DFT results

According to MVS, Co7 Cu1 Ni2 (P3m1) (-3.6% [0001] uniaxial strain) has a density of states within about 0.2 eV of the Fermi level of 0.748 states/eV per atom, a spin polarisation near the Fermi level of -65.51 % and a largest spin moment on one atom of 1.857 μB.
In experiments on Ni3 Ti1 (hexagonal, P63/mmc), the formation enthalpy is -0.363 eV/atom (298 K). According to r²SCAN, Ni3 Ti1 (P63/mmc) has a formation energy of -0.46 eV/atom.
According to HSE06+D3(BJ), C1 Cl2 F3 I1 (Cmce) has a theoretical smallest direct gap of 3.329 eV and a hole mass (harmonic mean over directions) of 1.348 m_e.
At the PBEsol level, AgIn4AlSe8 (P-42m) shows a volume of 27.3 Å³/atom.
According to LDA, Co1 Fe2 Ni1 (P4/mmm) ((110)-plane biaxial strain: -4.5%) has a density of states within about 0.2 eV of the Fermi level of 1.003 states/eV per atom, a mean Fermi velocity of 2.686 10⁵ m/s, a spin polarisation near the Fermi level of -72.81 % and a largest spin moment on one atom of 2.715 μB.
According to PBEsol, La2 Os1 Rh1 Si4 (Amm2) has a density of states within about 0.2 eV of the Fermi level of 0.454 states/eV per atom.
According to r²SCAN+rVV10, C6H18Cl4P2Si (P21/c) has a theoretical smallest direct gap of 4.789 eV.
At the M06-SX level, BeZnSe2 (Pm) shows a theoretical band gap of 3.68 eV.
At the HSE06 level, Ba3IrO6 (Fm-3m) shows a largest spin moment on one atom of 1.755 μB.
At the GW (G0W0 from PBEsol) level, Ag3 Cl1 I2 (Imm2) shows a theoretical smallest direct gap of 2.276 eV.
According to r²SCAN, Co1 F6 Ga1 (R-3) has a lattice constant a of 4.923 Å, a lattice constant c of 13.22 Å, a density of 4.355 g/cm³, a mean distance to the nearest neighbour of 1.899 Å, a shortest distance from Ga to its first shell of neighbours of 1.897 Å and a longest distance from Ga to its first shell of neighbours of 1.897 Å.
According to r²SCAN, Ce1 F1 Te1 (P4/nmm) (remark: doubtful: it includes the strain energy of another functional's geometry) has a formation energy of -2.84 eV/atom.